Simulation summary

[DFT (PBE)] tetragonal MnPtFe₂ in I4/mmm (remark: not the ground state): ΔE_f = -0.11 eV atom⁻¹
[PET-OMAD-S (machine-learned potential)] delta-TiN, uniaxially strained by +3% along [001]: strain-induced change in total energy = 12.74 meV/atom, uniaxial stress σ (positive in tension) = 13.85 GPa